Experimentally, SiO2 (P42/mnm) has a formation enthalpy of -3.0207 eV/atom (stishovite, 298 K). DFT-r2SCAN predicts that stishovite (SiO2) in P42/mnm has a formation energy of -2.92 eV per atom.

DFT-PBEsol gives Ti3CuGa3 in C2/m, #12 a formation energy of -0.40 eV per atom.

DFT (LDA) predicts that RbK2H2F in I4/mmm, #139 (remark: doubtful: it includes the strain energy of another functional's geometry) has a formation energy of -1.15 eV per atom.

DFT-PBEsol gives MoInO4 in C2/c, #15 a formation energy of -1.81 eV per atom.

DFT-PBEsol predicts that Pd2AuSn4 in R-3m has a formation energy of -0.41 eV per atom.

rev-vdW-DF2 gives Nb2WSi2 in P4/mbm (remark: doubtful: it includes the strain energy of another functional's geometry) a formation energy of -0.43 eV per atom.

DFT-PBEsol predicts that RhCo2Al4 in R-3m, #166 has a formation energy of -0.62 eV per atom.

DFT-PBEsol gives Cd4ZnHgTe6 in P1 a formation energy of -0.34 eV per atom.

DFT-PBEsol predicts that Cu4Bi4Hf2O8SeS3 in Amm2, #38 has a formation energy of -1.46 eV per atom.

DFT-r2SCAN predicts that ordered Cs0.875Na0.125Te in Cm, #8 (remark: doubtful: it includes the strain energy of another functional's geometry) has a formation energy of -1.01 eV per atom.

DFT-HSE06 predicts that CuIn2Sn2 in C2/c, #15 (remark: doubtful: it includes the strain energy of another functional's geometry) has a formation energy of 0.03 eV per atom.

optB88-vdW predicts that Sn5CdSe6 in C2/m, #12 (remark: doubtful: it includes the strain energy of another functional's geometry) has a formation energy of -0.48 eV per atom.

DFT-PBEsol predicts that Ca2ZrSnN4 in P2/m, #10 has a formation energy of -1.10 eV per atom.

rMS-RPBEl gives SrCa2Al in P4mm, #99 (remark: doubtful: it includes the strain energy of another functional's geometry) a formation energy of -0.04 eV per atom.

r2SCAN+SOC predicts that Zr2AuAg in I4/mmm, #139 (remark: doubtful: it includes the strain energy of another functional's geometry) has a formation energy of -0.29 eV per atom.

DFT-HSE06 gives ordered Mg4AuCu2Al0.5Ga0.5 in P2/m, #10 a formation energy of -0.22 eV per atom.

DFT (LDA) predicts that Ti4Ru2Ir in P-1 (remark: doubtful: it includes the strain energy of another functional's geometry) has a formation energy of -0.74 eV per atom.

DFT (LDA) predicts that TiCoGe in Pnma, #62 (remark: doubtful: it includes the strain energy of another functional's geometry) has a formation energy of -0.65 eV per atom.

r2SCAN-L gives TaPd2Cu in I4/mmm, #139 (remark: doubtful: it includes the strain energy of another functional's geometry) a formation energy of -0.27 eV per atom.

DFT-PBEsol predicts that Ba4CuAu2 in C2/m, #12 has a formation energy of -0.36 eV per atom.

DFT-PBEsol predicts that ScNiGa2 in Cmcm, #63 has a formation energy of -0.70 eV per atom.

DFT-HSE06 predicts that CaTl2Br4 in C2/m, #12 has a formation energy of -1.53 eV per atom.

TM predicts that ruthenium trioxide (RuO3) in P6322, #182 (remark: doubtful: it includes the strain energy of another functional's geometry) has a formation energy of -0.77 eV per atom.

SevenNet-l3i5 (machine-learned potential) predicts that ZnCdSi2As4 in I-4 has a formation energy of -0.16 eV per atom.

Experiment gives CsBF4 (Pnma) a formation enthalpy of -1887.8 kJ/mol (298 K). DFT-r2SCAN gives caesium tetrafluoroborate (CsBF4) in Pnma, #62 a formation energy of -3.26 eV per atom.

r2SCAN+SOC predicts that Ti5Rh4Pt in P4/mmm, #123 (remark: doubtful: it includes the strain energy of another functional's geometry) has a formation energy of -0.82 eV per atom.

r2SCAN+D3(BJ) gives Hf2PtS2Te3Se in Cm, #8 a formation energy of -0.96 eV per atom.

DFT-HSE06 gives NiNbP2 in P63/mmc, #194 (remark: doubtful: it includes the strain energy of another functional's geometry) a formation energy of -0.85 eV per atom.

DFT-r2SCAN predicts that Ba2SiSe3S2 in Cm, #8 has a formation energy of -1.46 eV per atom.

DFT (LDA) predicts that Zr5NbAu2 in P-4m2, #115 (remark: doubtful: it includes the strain energy of another functional's geometry) has a formation energy of -0.35 eV per atom.

r2SCAN+SOC predicts that PbSnPo2 in R-3m, #166 (remark: doubtful: it includes the strain energy of another functional's geometry) has a formation energy of -0.13 eV per atom.

PET-OMat-S (machine-learned potential) predicts that TaNb3W5 in Imm2, #44 has a formation energy of -0.04 eV per atom.